compound  case  functional  remark  formation energy (against CH4(g), H2O(g) and H2(g)) [eV]  change in adsorption energy from the clean surface (positive if weaker) [eV]
CH₃CHOH adsorbed on the Rh(111) surface precovered with 6.0 × 10^14 Cl atoms/cm²  1.01 nm² cell  rev-vdW-DF2  this method missed its lab check on clean surfaces  1.42  0.13